Computed values

We ran MACE-MPA-0 (machine-learned potential) on the Ce_Sc defect in monoclinic wolframite ScNbO₄ (1 in every 4 substituted) and found that its ΔE_sub is 0.3 eV.